{"formula": "amorphous InGaO_x (In/Ga = 1/2)", "case": "O atom (neighbours Ga at 1.86 Å (which has 5 O), Ga at 1.90 Å (5 O), In at 2.09 Å (5 O)), undefected host, quenched structure no. 8", "xc": "LAK ΔSCF on r²SCAN geometries", "remark": "not checked against measurements; a learned potential made the glass", "core-level O 1s binding-energy shift (relative to its element's mean in the defect-free film) [eV]": -0.49}
{"formula": "Al3Sc", "sg": "Pm-3m", "case": "L1_2 structure, at 4 GPa hydrostatic pressure, uniaxial tension along [111], other stresses relaxed, stress and strain measured from the pressurized state", "xc": "r2SCAN", "stiffness of the softest long-wavelength acoustic wave (at 10% tensile strain) [GPa]": 41.1, "stiffness of the softest long-wavelength acoustic wave (at 15% tensile strain) [GPa]": 18.4}
{"formula": "(101) face of α-cristobalite (SiO2) bearing 4.9 single silanols (≡Si–OH) per square nanometre", "case": "reaction O-GaEt(OH)* + H2O → O-Ga(OH)2* + C2H6 (co-reactant's ligand exchange; following O-H* + GaEt3 → O-GaEt2* + C2H6 and then O-GaEt2* + H2O → O-GaEt(OH)* + C2H6; the grafted Ga is bonded to one O and one OH of the surface), 1.63 nm² supercell", "xc": "HSE06-D3(BJ)//r²SCAN+rVV10 with a CCSD(T) cluster correction", "remark": "not checked against measurements; includes a rearrangement of the surface", "adsorption energy before reaction (negative if bound) [eV]": -0.96}
{"formula": "amorphous GaZnO_x (Ga/Zn = 2/1)", "case": "Ga atom (bonded to 4 O; 3.65 Å from the defect) at an O vacancy with one H 2.5 Å away (charge -1; as H on metal; the missing O was bonded to 2 Ga and 2 Zn; the metals nearest to the vacant site are Zn at 1.6 Å, Ga at 2.1 Å, Ga at 2.2 Å, Zn at 2.4 Å and Ga at 3.6 Å)", "xc": "HSE06 on r²SCAN geometries", "remark": "such values missed their lab check; a learned potential made the glass; metals trap two of the electrons", "quadrupole coupling C_Q of ⁷¹Ga [MHz]": -11.3}
{"formula": "bare (110) surface of rutile TiO2", "case": "C atom (in C2H3O2; bonded to 2 O and C) of reacted acetic acid (split into C2H3O2 (on Ti) and H (on O)), 0.87 nm⁻² coverage", "xc": "HSE06 ΔSCF on r²SCAN+rVV10 geometries", "remark": "other products may be lower; less sure, as electrons probably drifted into a level that the hole pulls down", "core-level C 1s binding energy (from the vacuum level of the adsorbate-free surface, calibrated to one measured line) [eV]": 294.95}
{"formula": "SiH3 on Si-precovered Ru(10-15) (5.9 Si/nm²)", "case": "surface cell area 1.35 nm²", "xc": "optB88-vdW//rev-vdW-DF2", "remark": "the same calculation in rev-vdW-DF2 missed its lab check on clean surfaces; an adsorbed state may be short-lived", "change in adsorption energy from the clean surface (positive if weaker) [eV]": 0.08}
{"formula": "gaseous AlMe2(NH2)", "case": "name: amidodimethylaluminium", "xc": "binary-encounter-Bethe (BEB) theory on Hartree-Fock orbitals with an ωB97M-V threshold", "remark": "not checked against measurements", "electron-impact ionization rate coefficient (Maxwellian electrons, kT = 2 eV) [m³/s]": 2.8e-16, "electron-impact ionization rate coefficient (Maxwellian electrons, kT = 3 eV) [m³/s]": 2.3e-15}
{"formula": "zinc-blende SiGe", "case": "Ag_Si, atomically ordered alloy, Q = -2, spin state S = 1/2, point symmetry ≈ C1", "xc": "DD-PBE0 on HSE06 geometries", "net spin on all the Ag atoms [electrons]": 0.15, "net spin on all the Ge atoms [electrons]": 0.56, "net spin on all the Si atoms [electrons]": 0.29}
{"formula": "wurtzite Al0.67Sc0.33N with Ca on 8.33% of the cation sites and Hf on 8.33% of the cation sites", "case": "stress-free, one quasi-random Al24Sc16Hf4Ca4N48 cell, uniform polarization reversal through the layered hexagonal structure", "xc": "r²SCAN+rVV10", "mean travel of the anions relative to the cations [Å]": 0.885, "effective charge of an anion over its travel [e]": -3.11}
{"formula": "a 5-atom Ir cluster on bare monoclinic ZrO2(-111)", "case": "unreacted with the surface", "xc": "PBEsol", "remark": "the same calculation in r2SCAN+rVV10 missed its lab check; the flat form isn't level", "energy of the heaped or upright form less the flat-lying form [eV]": -0.88}
{"formula": "SiC", "sg": "F-43m", "case": "tensile axis ∥ [210], all other σij = 0", "xc": "r2SCAN", "remark": "on a coarse k-mesh that may miss the band edges", "band gap (at r2SCAN's highest stress) [eV]": 0.00}
{"formula": "the reaction Al(dmap)(CH3)2* → Al(CH3)2* + dmap* on Al/Ni-terminated NiAl(110) precovered with 2.4 dmap per nm²", "case": "1.64 nm² cell, dmap: 1-dimethylamino-2-propoxide", "xc": "harmonic transition-state theory on rev-vdW-DF2", "remark": "this method missed its lab check on clean surfaces' barriers; the layer has a lower arrangement that the search missed; the layer rearranges into a higher form than its reference, and a lower one may exist; may be too fast, as any rise to the separated fragments isn't counted", "log10 of the forward rate constant in s⁻¹ (200 °C)": -7.4, "log10 of the forward rate constant in s⁻¹ (300 °C)": -4.2, "log10 of the forward rate constant in s⁻¹ (400 °C)": -1.8, "log10 of the reaction probability per collision from the gas (300 °C, if the layer doesn't block it)": -17.6}
{"formula": "one Mn adatom on the Au(111) surface biaxially compressed by 3%", "xc": "r²SCAN+rVV10", "remark": "this method missed its lab check on metal adatoms; the adatom is metastable, as it's lower once it enters or rearranges the surface", "adsorption energy from the free atom (negative if bound) [eV]": -2.967}
{"formula": "clean (111) surface of copper", "case": "band of the antisymmetric C-H stretch of CH3 bonded to N (2 modes per cell) at the reacting site after the step SiMe3(NMe2) → SiMe3* + NMe2*, cell area 0.9 nm²", "xc": "r²SCAN+rVV10", "remark": "such values missed their lab check in r2SCAN+rVV10; the product may have lower forms", "harmonic wavenumber of the band's lowest mode [cm-1]": 2993, "harmonic wavenumber of the band's highest mode [cm-1]": 3005}
{"formula": "(Bi, Sc) co-substituted perovskite SrTiO3 (1 Bi on Sr sites and 1 Sc on Ti sites per 8 formula units)", "case": "one quasi-random cell, stress-free, space group R3", "xc": "r²SCAN+rVV10", "remark": "not checked against measurements", "effective coordination number of Bi": 5.7, "largest displacement of Bi from its ideal site [Å]": 0.49, "mean bond length of Ti [Å]": 1.942, "shortest bond of Ti [Å]": 1.856, "effective coordination number of Ti": 5.6, "largest displacement of Ti from its ideal site [Å]": 0.16}
{"formula": "dissociation of adsorbed BH2OC(CH3)(CHC(CH3)(O)) into adsorbed BHOC(CH3)(CHC(CH3)(O)) and an adsorbed H atom on the (111) surface of Ir", "xc": "RPBE//rev-vdW-DF2", "remark": "a lower, chelated state may have been missed; the barrier may be far too high, as the path may not begin at the reactant's lowest pose; an earlier saddle may be higher", "activation barrier from the adsorbed reactant [eV]": 0.24}
{"formula": "Ge4Se3S", "sg": "P-1", "case": "Au_i, chemically ordered alloy", "xc": "DD-RSH-CAM", "distance from the Au atom to its nearest neighbour, Ge (charge +1) [Å]": 2.39}
{"formula": "near-interface Ge_Si in the SiO2/Si3N4 system", "case": "0.9 Å from interface 2 in a-SiO2, coordinated by 1 N and 3 O", "xc": "HSE06", "remark": "one site in one model", "net spin moment (charge state -2) [μB]": 0.00, "length of the Ge atom's shortest bond, to O (charge state -2) [Å]": 1.877, "intrinsic atomic orbital (IAO) charge of the Ge atom (charge state -2) [e]": 0.71}
{"formula": "reaction Rh(CH2CHCHCH2)(Cp)* + O* → Rh(CH2CHCCH2)(Cp)* + OH* on Rh(211) precovered with 7.9 O per nm²", "case": "surface cell area 1.78 nm²", "xc": "harmonic transition-state theory on RPBE//rev-vdW-DF2", "remark": "the layer rearranges into a higher form than its reference, and a lower one may exist; the barrier may be too high, as the path starts above the reactants' lowest state; may be too fast, as any rise to the separated fragments isn't counted", "log10 of the forward rate constant in s⁻¹ (200 °C, per site at unit coverages)": -5.5, "log10 of the forward rate constant in s⁻¹ (300 °C, per site at unit coverages)": -2.2, "log10 of the forward rate constant in s⁻¹ (400 °C, per site at unit coverages)": 0.1}
{"formula": "Ta–O bond cleavage in TaO(OH)2-OTaO(OH)2 (a cluster model of Ta2O5) by HF2⁻ in aqueous solution", "case": "explicit solvation +1 H₂O, etchant 1 mol·L⁻¹, initial binding of the incoming group at the metal", "xc": "ωB97M-V/SMD//B3LYP-D4", "remark": "this method missed its lab check; the metal has fewer neighbors than in many solids, so may react far more easily than its film; the metal may hold too few waters; with so few waters the barrier may be far off; ωB97M-V's barriers on metals are below measured ones; forms with a further bridge, which can be much lower, were left out", "gas-phase electronic part of the Gibbs energy barrier at 25 °C [kJ/mol]": 83.9, "continuum solvation part of the Gibbs energy barrier at 25 °C [kJ/mol]": -24.9, "zero-point part of the Gibbs energy barrier at 25 °C [kJ/mol]": 1.1, "thermal enthalpy part of the Gibbs energy barrier at 25 °C [kJ/mol]": -1.8, "entropic (-TΔS) part of the Gibbs energy barrier at 25 °C [kJ/mol]": 2.4}
{"formula": "2H-MoSe2 (P63/mmc) with a substitutional Ge_Se density of 6.7×10²⁰ cm⁻³ (2.08% of the Se sublattice)", "case": "ordered uncharged dopants in a bulk layered crystal, r2SCAN+rVV10-optimized lattice of the undoped material, spin-orbit effects ignored", "xc": "TASK on r²SCAN+rVV10 geometries", "remark": "not checked against measurements", "shift on doping of the lowest level into which the valence band edge splits [eV]": -0.077, "spectral weight of the lowest level into which the valence band edge splits [%]": 82, "shift on doping of the second-lowest level into which the valence band edge splits [eV]": 0.644, "spectral weight of the second-lowest level into which the valence band edge splits [%]": 16}
{"formula": "HCOOH precursor or reactant on an unpassivated monoclinic HfO2(001) surface", "case": "intact molecule, surface coverage 0.95 nm^-2", "xc": "r²SCAN+rVV10", "remark": "the surface is metastable, as it has a lower form; at best metastable, as a reacted form is lower in r2SCAN+rVV10; a bond of the surface opens", "deformation energy of the surface [eV]": 1.52, "deformation energy of the adsorbate [eV]": 2.49, "interaction energy of the deformed adsorbate and surface [eV]": -6.89, "nonlocal dispersion term of the adsorption energy [eV]": -0.32, "zero-point energy change on adsorption [eV]": 0.10, "highest harmonic wavenumber of the adsorbate [cm-1]": 3522}
{"formula": "the gas-phase dissociative electron attachment e⁻ + LaH(tBu)2 → LaH(tBu)⁻ + tBu", "xc": "r²SCAN-D4//ωB97X-D3(BJ)", "remark": "not checked against measurements", "thermochemical threshold energy at 0 K [eV]": 1.47}
{"formula": "Ni3Si", "sg": "Pm-3m", "case": "beryllium diffusion by exchange with a vacancy, substitutional on the Ni site, paired with V_Ni", "xc": "r2SCAN", "remark": "not checked against measurements; an upper bound; activation energies built on it missed their lab check", "migration barrier (in all three dimensions) [eV]": 1.11, "top of the highest hop in which the guest moves (above the lowest guest-vacancy pair) [eV]": 0.91}
{"formula": "ferroelectric LiNbO3", "case": "Rh_Nb", "xc": "r2SCAN", "remark": "this charge state isn't settled", "Bader charge of the Rh atom (defect charge +4) [e]": 1.94}
{"formula": "MoSi2", "sg": "I4/mmm", "case": "cleavage through a sheet of Co on Mo sites in the (001) plane, C11b structure, 2.44 Co per nm² or 1 per 4 primitive cells of the plane, neutral cell, cut between atomic planes 1.33 Å apart, with Si outermost on both sides", "xc": "r2SCAN", "traction (at a rigid opening of 2.2 Å) [GPa]": 4.43}
{"formula": "P-4m2 phase of GaAlAs2 in which zinc substitutes for 12.5% of the gallium atoms (1.4×10²¹ dopants per cm³)", "case": "periodically doped ordered alloy, neutral impurities, r2SCAN cell parameters from before doping, excluding SOC", "xc": "LAK on r²SCAN geometries", "remark": "the same calculation in HSE06 missed its lab check", "computed change in the band gap on doping (between the host-like band edges) [eV]": 0.024}
{"formula": "(0001) face of hexagonal-phase La2O3 after hydroxylation, with OH at an areal density of 10.0 nm⁻²", "case": "surface O atom (bonded to H and 3 La; 0.3 Å below the adsorbate-free surface's top heavy atom) beside the adsorbed product of the step O-H* + TaCl5 → O-TaCl4* + HCl, 0.83 nm⁻² coverage", "xc": "HSE06 ΔSCF on r²SCAN+rVV10 geometries", "remark": "its lab check passed, but had no case like this; one of several forms of this termination; the surface is metastable, as it has a lower form; the product may have lower forms; a little less sure, as it converged slowly", "core-level O 1s binding energy (from the vacuum level of the adsorbate-free surface, calibrated to one measured line) [eV]": 534.14}
{"formula": "initially clean α-Al2O3(0001) surface with 2.9 O atoms per nm² each replaced by 2 Br", "case": "reaction O(surface) + Br2(g) → 2 Br(surface) + 1/2 O2(g), 1.37 nm² surface cell", "xc": "HSE06//r²SCAN+rVV10", "remark": "not checked against measurements; a rebuilt layer, which a real surface needn't reach", "mean reaction energy (from zero up to this coverage) [eV]": -0.01}
{"formula": "InSb (F-43m) with S on 3.12% of the Sb sites (4.5×10²⁰ cm⁻³)", "case": "periodic array of neutral dopants, at the undoped r2SCAN+rVV10 lattice, no spin-orbit coupling", "xc": "LAK on r²SCAN geometries", "remark": "the same calculation in HSE06 missed its lab check; the Fermi level is uncertain; the sampled k-points may miss some valleys", "Fermi level above the valence band edge [eV]": 1.184, "rise of the absorption edge [eV]": 0.915}
{"formula": "amorphous In-Ga-Zn-O (In:Ga:Zn = 2:1:2)", "case": "O atom (neighbours Ga at 1.84 Å (which has 4 O), Ga at 1.85 Å (4 O), Zn at 1.98 Å (4 O)), sample 7, generated by quenching, no defect introduced, smeared by 1 eV, energy axis anchored to the peak position measured for ZnO", "xc": "r²SCAN with a full core hole", "remark": "such values missed their lab check; a learned potential made the glass", "onset of the O K-edge absorption (where the cross-section reaches 0.25 Mb) [eV]": 532.71, "centroid of the O K-edge absorption (over 528 to 548 eV) [eV]": 538.63, "peak energy of the O K-edge absorption (the only peak) [eV]": 535.5}
{"formula": "monoclinic Ga2O3", "case": "Li_i-Be_Ga pair, Ga site (4 × O, 1.84–1.87 Å), q = 0", "xc": "r2SCAN", "remark": "such values missed their lab check", "initial-state O 1s binding-energy shift from the perfect crystal (one atom 1.3 Å from the defect's centre) [eV]": -0.13, "initial-state O 1s binding-energy shift from the perfect crystal (one atom 2.1 Å from the defect's centre) [eV]": -1.02, "initial-state O 1s binding-energy shift from the perfect crystal (mean over 2 atoms 2.2 Å from the defect's centre) [eV]": -0.42, "initial-state O 1s binding-energy shift from the perfect crystal (mean over 2 atoms 2.8 Å from the defect's centre) [eV]": 0.11, "initial-state O 1s binding-energy shift from the perfect crystal (one atom 3.5 Å from the defect's centre) [eV]": -0.05, "initial-state O 1s binding-energy shift from the perfect crystal (one atom 3.8 Å from the defect's centre) [eV]": -0.04}